When the gas-phase dissociative ionization e⁻ + RuCp2 → RuCp + Cp⁺ + 2 e⁻ is calculated with r2SCAN-D4//ωB97X-D3(BJ) (remark: not checked against measurements), the thermochemical threshold Eth(0 K) is 14.06 eV.
We ran PBE0-D3(BJ)//ωB97X-D3(BJ) on the gas-phase dissociative electron attachment e⁻ + HfCl2(OtBu) → HfCl(OtBu) + Cl⁻ (remark: not checked against measurements; the spin-orbit correction may lower a closed shell slightly too much) and found that its thermochemical threshold Eth(0 K) is 1.75 eV.
We ran B2GP-PLYP-D3(BJ)//ωB97X-D3(BJ) on the gas-phase ion-pair formation e⁻ + Ge(CH2tBu)Cl3 → Ge(CH2tBu)Cl2⁺ + Cl⁻ + e⁻ (remark: not checked against measurements) and found that its thermochemical threshold Eth(0 K) is 7.68 eV.
When dissociative electron capture by gaseous SiH3(SH) to give SiH2(SH) + H⁻ is calculated with B2GP-PLYP-D3(BJ)//ωB97X-D3(BJ) (remark: not checked against measurements), the thermochemical threshold Eth(0 K) is 3.22 eV.
We ran B2GP-PLYP-D3(BJ)//ωB97X-D3(BJ) on the gas-phase ion-pair formation e⁻ + SnMe3F → SnMe2F⁺ + CH3⁻ + e⁻ (remark: not checked against measurements) and found that its thermochemical threshold Eth(0 K) is 10.00 eV.
When the gas-phase dissociative electron attachment e⁻ + SiMe2(OSiH3) → SiMe2 + SiH3O⁻ is calculated with B2GP-PLYP-D3(BJ)//ωB97X-D3(BJ) (remark: not checked against measurements), the thermochemical threshold Eth(0 K) is 1.47 eV.
We ran ωB97M-V//ωB97X-D3(BJ) on the gas-phase ion-pair formation e⁻ + AlMe2(NHMe) → AlMe(NHMe)⁺ + CH3⁻ + e⁻ (remark: not checked against measurements) and found that its thermochemical threshold Eth(0 K) is 9.80 eV.
When the gas-phase dissociative ionization e⁻ + Cu(acac)(PF3) → Cu(PF3) + acac⁺ (rearranged) + 2 e⁻ (acac: acetylacetonato) is calculated with PBE0-D3(BJ)//ωB97X-D3(BJ) (remark: not checked against measurements), the thermochemical threshold Eth(0 K) is 12.75 eV.
We ran PBE0-D3(BJ)//ωB97X-D3(BJ) on dissociative electron capture by gaseous SiF2ClI to give SiF2Cl + I⁻ (remark: not checked against measurements) and found that its thermochemical threshold Eth(0 K) is 0.28 eV.
We ran r2SCAN-D4//ωB97X-D3(BJ) on the gas-phase dissociative ionization e⁻ + VOF3 → VF3⁺ + O + 2 e⁻ (remark: not checked against measurements) and found that its thermochemical threshold Eth(0 K) is 15.93 eV.
When the process HfF4(NH3)(g) + e⁻ → HfF3(NH3)(g) + F⁺(g) + 2e⁻ is calculated with CCSD(T)//ωB97X-D3(BJ) (remark: not checked against measurements), the thermochemical threshold Eth(0 K) is 24.42 eV.
When the gas-phase dissociative electron attachment e⁻ + W(OMe) → W⁻ + OCH3 is calculated with PBE0-D3(BJ)//ωB97X-D3(BJ) (remark: not checked against measurements; includes a large, rough spin-orbit shift; a ground state's spin is unsure), the thermochemical threshold Eth(0 K) is 2.79 eV.
We ran CCSD(T)//ωB97X-D3(BJ) on the gas-phase dissociative ionization e⁻ + MoCl2(OMe) → MoCl2 + OCH3⁺ (rearranged) + 2 e⁻ (remark: not checked against measurements) and found that its thermochemical threshold Eth(0 K) is 11.09 eV.
We ran PBE0-D3(BJ)//ωB97X-D3(BJ) on the gas-phase ion-pair formation e⁻ + Ru(C2H4) → Ru⁻ + C2H4⁺ + e⁻ (remark: not checked against measurements; an atom's spin-orbit lowering may be too small) and found that its thermochemical threshold Eth(0 K) is 10.99 eV.
When the gas-phase dissociative electron attachment e⁻ + RhBr2 → RhBr + Br⁻ is calculated with r2SCAN-D4//ωB97X-D3(BJ) (remark: not checked against measurements), the thermochemical threshold Eth(0 K) is -0.38 eV.
When the gas-phase ion-pair formation e⁻ + GaMe3(SMe2) → GaMe2(SMe2)⁺ + CH3⁻ + e⁻ is calculated with PBE0-D3(BJ)//ωB97X-D3(BJ) (remark: not checked against measurements), the thermochemical threshold Eth(0 K) is 8.13 eV.
When the gas-phase ion-pair formation e⁻ + EtCOOH → CH3CH2CO⁺ + OH⁻ + e⁻ (parent molecule: propionic acid) is calculated with CCSD(T)//ωB97X-D3(BJ) (remark: not checked against measurements), the thermochemical threshold Eth(0 K) is 9.60 eV.
We ran PBE0-D3(BJ)//ωB97X-D3(BJ) on the gas-phase dissociative ionization e⁻ + HfCp(OH) → Hf(OH)⁺ + Cp + 2 e⁻ (remark: not checked against measurements) and found that its thermochemical threshold Eth(0 K) is 10.75 eV.
We ran B2GP-PLYP-D3(BJ)//ωB97X-D3(BJ) on the gas-phase dissociative ionization e⁻ + AlMe2Ph → AlMe2 + Ph⁺ + 2 e⁻ (remark: not checked against measurements) and found that its thermochemical threshold Eth(0 K) is 12.22 eV.
When the gas-phase ion-pair formation e⁻ + GeF4(py) → GeF4⁻ + pyridine⁺ + e⁻ (py: pyridine) is calculated with PBE0-D3(BJ)//ωB97X-D3(BJ) (remark: not checked against measurements), the thermochemical threshold Eth(0 K) is 8.24 eV.
We ran B2GP-PLYP-D3(BJ)//ωB97X-D3(BJ) on the gas-phase dissociative electron attachment e⁻ + HfCl3(OSiMe3) → HfCl3⁻ + OSiMe3 (remark: not checked against measurements) and found that its thermochemical threshold Eth(0 K) is 5.03 eV.
We ran PBE0-D3(BJ)//ωB97X-D3(BJ) on the gas-phase dipolar dissociation e⁻ + SnH2(AsH3) → SnH2⁻ + AsH3⁺ + e⁻ (remark: not checked against measurements) and found that its thermochemical threshold Eth(0 K) is 9.05 eV.
When the gas-phase ion-pair formation e⁻ + SiEtCl2 → SiCl2⁻ + C2H5⁺ + e⁻ is calculated with B2GP-PLYP-D3(BJ)//ωB97X-D3(BJ) (remark: not checked against measurements), the thermochemical threshold Eth(0 K) is 8.83 eV.
We ran B2GP-PLYP-D3(BJ)//ωB97X-D3(BJ) on dissociative electron capture by gaseous IrH2Cl2 to give IrHCl2 + H⁻ (remark: not checked against measurements) and found that its thermochemical threshold Eth(0 K) is 2.21 eV.